{"formula": "orthorhombic PtMoB2", "sg": "Pnma", "xc": "SevenNet-l3i5 (machine-learned potential)", "bulk modulus B [GPa]": 217}